Simulation summary

compound	space group	theory	remark	mixing energy relative to MgGeAs$_2$ and MgGeSb$_2$ in the I$\bar{4}$2d structure [meV/atom]
Mg$_2$Ge$_2$Sb$_3$As	No. 5	LC-ωPBE	doubtful: it includes the strain energy of another functional's geometry	12.03